Zr/Mo(100) (single adatom) by PBEsol -> distance to the nearest Mo atom (at the easiest hop's saddle) 2.42 Å, height above the clean surface's outermost atom (at the easiest hop's saddle) 1.31 Å, Bader charge (at the easiest hop's saddle) 0.71 e, magnitude of its Hirshfeld spin moment (at the easiest hop's saddle) 0.00 μB
amorphous Ga-Zn-O with Ga:Zn = 5:1, Ga atom (bonded to 4 O; 3.12 Å from the defect) (the higher in shift of 2 such) at an O vacancy holding one H (charge -1; as H on metal; the missing O was bonded to 2 Ga and 1 Zn; nearest metals Ga at 1.6 Å, Ga at 1.6 Å, Zn at 2.3 Å, Ga at 2.9 Å and Ga at 3.1 Å) by r²SCAN (remark: not checked against measurements; a learned potential made the glass; metals trap two of the electrons; without the cell's charged background, about 0.2 eV higher per unit of positive charge; with the core hole its sign may differ) -> initial-state Ga 1s binding-energy shift (relative to its element's mean in the defect-free film) 0.15 eV, initial-state Ga 1s binding-energy shift (relative to the same atom without the defect) 0.04 eV
H-saturated Si0.5Ge0.5(100)-(2×1) with one H per dimerized surface atom, band of the antisymmetric Si-C stretch of CH3 bonded to Si (mixed with the rock of CH3 bonded to Si; 2 modes per cell) at the reacting site after the step Si-H* + SiMe3(NMe2) → Si-SiMe3* + HNMe2, simulation cell of 1.2 nm² by r2SCAN+rVV10 (remark: one random arrangement of the alloy; the product may have lower forms) -> mean length of the stretching bonds 1.873 Å, Cartesian force constant between the bond's two atoms (along the bond) 14.1 eV/Å², share of the named motion in the band 53 %
reaction CH3C(O)OOH + [SiF3(SiH2BH3)]⁻ → CH3COOH + [SiF3(OSiH2BH3)]⁻ in aqueous solution, un-ionized molecules at 1 M in pure water, without explicit solvation by r2SCAN-D4/SMD//B3LYP-D4 (remark: checked against only a few measurements) -> Gibbs energy of reaction at 25 °C -512.0 kJ/mol
IrO2 in P4_2/mnm, no. 136, argon interstitial (Ar_i), preferred site, Ar with 6 O and 6 Ir as neighbors, referenced to gas-phase Ar by RPBE on rescaled r2SCAN geometries (remark: not checked against measurements) -> solution energy (without zero-point energy) 9.37 eV, solution energy (with zero-point energy from r2SCAN) 9.44 eV
layered hexagonal AlN with Si donors on 6.25% of the cation sublattice and compensating metal-site vacancies on 2.08% of it, flat layers imposed, epitaxially strained to the (0001) plane of the wurtzite phase at +2% biaxial strain, single Al44Si3N48 SQS by HSE06 on r2SCAN+rVV10 geometries (remark: not checked against measurements) -> energy relative to the wurtzite film 269.1 meV per formula unit
InP, carbon–phosphorus complex (C_P–P_In), charge -1, C3v symmetry, local vibrational mode: the 4th highest of 6, in a phonon gap by r²SCAN (remark: its lab check passed, but had no case like this) -> harmonic wavenumber 222 cm-1, harmonic wavenumber (¹³C in place of ¹²C at the defect's C) 222 cm-1
reaction NiCp(NO)* → Ni(Cp)* + NO* on Si-terminated NiSi2(111) precovered with 5.2 I per nm², A = 1.15 nm² by harmonic transition-state theory on rev-vdW-DF2 (remark: this method missed its lab check on clean surfaces' barriers; an adsorbed state may be short-lived; may be too fast, as any rise to the separated fragments isn't counted) -> log10 of the forward rate constant in s⁻¹ (200 °C) 8.0, log10 of the forward rate constant in s⁻¹ (300 °C) 9.0, log10 of the forward rate constant in s⁻¹ (400 °C) 9.7
the aqueous cleavage of the Ti-O bond of Ti(OH)3-OSi(OH)3 (a cluster model of a silicate of Ti) by HF, 3 further explicit waters, etchant at 1 mol/L, a path on which the metal first binds the new group by r2SCAN-D4/SMD//B3LYP-D4 (remark: this method missed its lab check; the metal has fewer neighbors than in many solids, so may react far more easily than its film; the metal may hold too few waters; ωB97M-V's barriers on metals are below measured ones; forms with a further bridge, which can be much lower, were left out) -> Gibbs energy barrier at 25 °C (largest rise from the reactants or any minimum reached first) 44.0 kJ/mol, log10 of the Eyring rate per bond in s⁻¹ (25 °C, 1 mol/L of etchant) 5.1
tetragonal (P42/nmc) Hf0.25Zr0.75O2 with Ca on 6.25% of the cation sites and compensating vacancies on 3.12% of the O sites, stress-free, one quasi-random Zr23Hf7Ca2O62 cell by LDA (remark: the same calculation in r2SCAN+rVV10 missed its lab check; the tetragonal cell is distorted, and is tetragonal only on average) -> energy relative to the polar Pca21 phase -36.1 meV per formula unit
Al8SbAs7 in F-43m, no. 216, titanium substituting for aluminum (Ti_Al), ordered alloy, 16e site, CN = 4 (As), mean bond 2.48 Å by G₀W₀@r2SCAN + r2SCAN relaxation energies (remark: less sure for a partly filled d or f shell; not converged with the cell's size; not checked against measurements) -> transition level above valence band (+1/0) 0.92 eV
BAs:Sn (F-43m, [Sn] = 2.3×10²¹ cm⁻³, 6.25% of the B sublattice), neutral dopants arranged periodically, fixed undoped r2SCAN cell, without spin-orbit interaction by TASK on r2SCAN geometries (remark: the same calculation in HSE06 missed its lab check) -> calculated change in the band gap (undoped host with as many electrons in jellium) -0.039 eV, optical effective mass (undoped host with as many electrons in jellium) 0.386 m_e, unscreened plasma energy (undoped host with as many electrons in jellium) 2.85 eV